r2SCAN run on amorphous form of InGaZnO4, Zn atom (bonded to 6 O; 2.59 Å from the defect) at interstitial H (charge +1; as a hydroxyl; nearest metals Ga at 2.6 Å, In at 2.6 Å, Zn at 2.6 Å, Zn at 2.9 Å and Ga at 3.2 Å) (remark: not checked against measurements; a learned potential made the glass; includes a lasting rearrangement of the glass; without the cell's charged background, about 0.2 eV higher per unit of positive charge; with the core hole its sign may differ) finished: initial-state Zn 1s binding-energy shift (relative to its element's mean in the defect-free film) = -0.80 eV, initial-state Zn 1s binding-energy shift (relative to the same atom without the defect) = -0.23 eV